Simulation summary

r2SCAN meta-GGA run on ZnCo2Nb (space group I4/mmm) finished: theoretical energy band gap = 0.00 eV
r²SCAN+rVV10 run on InCd2LiSe4 (space group Pc) finished: theoretical energy band gap = 1.62 eV